Calculated properties

Task: estimate the B3LYP-D4/C-PCM with no outer waters result for [Zr(C$_2$H$_5$O$_2$)(OH)$_3$(H$_2$O)](aq) (distorted octahedral, singlet, ligand bound by 1 alcohol O and 1 alcohol OH, protonated at coordinated alcohol O; ligand, in any protonation state: ethylene glycol).
Answer: bond length from Zr to the ligand's alcohol O 2.041 Å, bond length from Zr to the ligand's alcohol OH 2.369 Å, minimum zirconium–oxygen bond length to an OH ligand 2.019 Å, d$_{max}$(Zr–OH) 2.031 Å and Zr–O$_w$ bond distance 2.388 Å

Task: estimate the ωB97M-V/SMD//B3LYP-D4 result for the third transition state for Si–N bond cleavage by aqueous HF$_2$⁻ in the silicon nitride cluster model Si(NH$_2$)$_2$(OH)-NHSiH$_3$ (3 further explicit waters, etchant at 1 mol/L, associative path; at this point: H transfer).
Answer: Wiberg bond order between the central Si and the leaving N 0.41, intrinsic atomic orbital (IAO) charge on the Si center 1.82 e and IAO charge on the leaving N -0.96 e

Task: estimate the r2SCAN result for the hydrogen interstitial complexed with tantalum substituting for hafnium in ordered Hf$_{0.5}$Zr$_{0.5}$O$_2$ in Pc (polar orthorhombic phase, Hf and Zr in alternate (001) planes, charge 0, C1 symmetry, atom: the defect's H, with 1 Ta, 5 O and 1 Zr as neighbours).
Answer: highest single-atom vibrational wavenumber with all other atoms frozen 1770 cm-1, second-highest vibrational wavenumber from the single-atom partial Hessian (all other atoms frozen) 1235 cm-1 and Einstein wavenumber along the softest principal axis (all other atoms fixed) 1162 cm-1

Q: What does r2SCAN give for an O atom (bonded to 1 In and 3 Zn; 3.24 Å from the defect) at interstitial H (charge -1; as H on metal; nearest metals In at 1.8 Å, In at 2.5 Å, In at 2.9 Å, In at 3.2 Å and Zn at 3.3 Å) in a-In–Ga–Zn–O with cation ratio In:Ga:Zn = 2:1:3 (remark: not checked against measurements; a learned potential made the glass; usually not the lowest form at this charge; without the cell's charged background, about 0.2 eV higher per unit of positive charge; with the core hole its sign may differ)?
A: The O 1s binding energy shift without final-state effects, relative to the O average in the defect-free film is 0.23 eV and the O 1s binding energy shift without final-state effects, relative to the same atom in the absence of the defect is 0.20 eV.

Q: What does transition-state theory on ωB97M-V//PBE0-D3(BJ) give for the gas-phase reaction P(NMe2)3 + H2O → P(NMe2)2(OH) + HNMe2 (remark: not checked against measurements; the barrier from the reactants' complex may be much higher)?
A: The base-10 logarithm of the per-molecule reaction rate in s⁻¹ at 200 °C and p(co-reactant) = 100 Pa is -12.1, the base-10 logarithm of the per-molecule reaction rate in s⁻¹ at 300 °C and p(co-reactant) = 100 Pa is -9.6 and the base-10 logarithm of the per-molecule reaction rate in s⁻¹ at 400 °C and p(co-reactant) = 100 Pa is -7.9.

Task: estimate the HSE06 result for F occupying the oxygen site in amorphous 4:2:3 In-Ga-Zn oxide (at an O site originally bonded to Ga at 1.83 Å, Zn at 2.03 Å, In at 2.18 Å) (remark: a learned potential made the glass; not checked against measurements; one site in one model).
Answer: incorporation energy of ½F$_2$ into the O vacancy (initial charge 0, final charge +1, Fermi energy at the CBM, negative if exothermic) -4.99 eV and incorporation energy of ½F$_2$ into the O vacancy (initial charge +2, final charge +1, Fermi energy at the CBM, negative if exothermic) -4.96 eV

Task: estimate the r²SCAN+rVV10 result for C$_2$H$_4$ adsorbed on Si(100)-(2×1) with one OH and one H per dimer, all OH on the same side of the row (coverage 0.85 per nm², intact) (remark: at best metastable, as a reacted form is lower in r2SCAN+rVV10).
Answer: adsorption-induced deformation energy of the surface 0.03 eV, ΔE$_{def}$ of the adsorbate 0.00 eV, E$_{int}$ between the deformed adsorbate and surface -0.34 eV, E$_c$^nl contribution to E$_{ads}$ -0.12 eV, ZPE change on adsorption 0.04 eV and highest harmonic ν̃ of the adsorbate 3224 cm-1

Task: estimate the RPBE//rev-vdW-DF2 result for CoI$_2$* on Co(0001) (remark: the same calculation in rev-vdW-DF2 missed its lab check).
Answer: adsorption energy (negative values indicate binding) -2.52 eV and E$_f$ [reference phases: Co(s), HI(g), H$_2$(g)] -2.03 eV

Task: estimate the RPBE + transition-state theory with r²SCAN vibrations result for TiSi$_2$ (titanium silicide) in Fddd (0.2 at.% excess Ti, with a the shortest axis and c the longest) (remark: the same calculation in r2SCAN missed its lab check on diffusion in compounds; leaves out a mechanism that could be faster; a lower path may exist).
Answer: Arrhenius activation energy of the a-axis net-transport diffusion coefficient (not the tracer one) of Ti at 300 °C 3.18 eV, base-10 logarithm of the net-transport diffusion coefficient of titanium along [100], as distinct from its tracer value, in cm²/s at 100 °C -45.0, base-10 logarithm of the net-transport diffusion coefficient of titanium along [100], as distinct from its tracer value, in cm²/s at 300 °C -30.1 and base-10 logarithm of the net-transport diffusion coefficient of titanium along [100], as distinct from its tracer value, in cm²/s at 400 °C -25.9

Q: What does r²SCAN+rVV10 give for Ag_n (n = 3) on O-precovered Ru(0001) (¼ ML O in hcp hollows, 2×2 periodicity) (unreacted with the surface) (remark: this method missed its lab check; the slab's magnetism may be an artefact)?
A: The energy of the heaped or upright form less the flat-lying form is 0.94 eV.

Task: estimate the r²SCAN+rVV10 with HSE06 band edges result for Ti on Mo's site in 2H-MoTe2 in P63/mmc (in the growth that favours it most, with chemical potentials relative to the elements of -2.5 eV for Ti and -0.92 eV for Mo) (remark: not checked against measurements).
Answer: defect formation energy of the 0 charge state for E$_F$ at the valence band edge 0.91 eV, defect formation energy of the -1 charge state for E$_F$ at the valence band edge 1.34 eV, defect formation energy of the -2 charge state for E$_F$ at the valence band edge 2.07 eV and ΔH$_f$ (E$_F$ = E$_{VBM}$ + E$_g$/2) 0.75 eV

Task: estimate the PBE0-D3(BJ)/SMD//B3LYP-D4 result for the aqueous cleavage of the B-N bond of B(NH2)(OH)-NHB(NH2)2 (a cluster model of boron nitride) by F⁻ (3 further explicit waters, etchant at 1 mol/L, an alternative to the lowest path found, associative path) (remark: this method missed its lab check).
Answer: Gibbs energy of activation at 25 °C taken as the largest increase from the reactants or any preceding minimum 97.4 kJ mol⁻¹

Task: estimate the B3LYP-D4/C-PCM result for the second transition state in the aqueous cleavage of the Mo-O bond of MoO2(OH)-OMoO2OH (a cluster model of MoO3) by NH2OH (by its O) (3 further explicit waters, etchant at 1 mol/L, a path on which the metal first binds the new group; at this point: Mo-O breaks and H transfer).
Answer: internuclear distance of the scissile Mo–O bond to the leaving group 3.074 Å and abs(ν$_{imag}$) 73 cm-1

Q: What does r2SCAN give for substitutional Ru at the Al site of the Σ5 (310)[001] symmetric tilt grain boundary in CsCl-type NiAl (most stable site, one solute atom per 0.78 nm²)?
A: The r$_{min}$(Ru–Al) measured from the solute is 2.38 Å, the r$_{min}$(Ru–Ni) measured from the solute is 2.57 Å, the net atomic charge of the Ru solute (Bader) is -1.46 e, the Hirshfeld spin moment of the Ru solute is 0.00 μ_B and the Voronoi cell volume of the Ru solute is 13.3 Å³.

Q: What does HSE06 give for the interstitial N$_2$ molecule in InGaZnO$_4$ (amorphous) (Fermi level at the conduction band minimum, against N2 gas) (remark: a learned potential made the glass; not checked against measurements; without dispersion)?
A: The standard deviation of the formation energy across sites adjacent to voids in charge state 0 is 0.53 eV.

Q: What does scalar-relativistic LDA give for a pair of neutral Ba and La atoms in vacuum (lowest electronic state found, head-on collision, by centre-of-mass energy) (remark: not checked against measurements)?
A: The r$_{min}$ at 1000 eV is 0.747 Å and the r$_{min}$ at 3000 eV is 0.537 Å.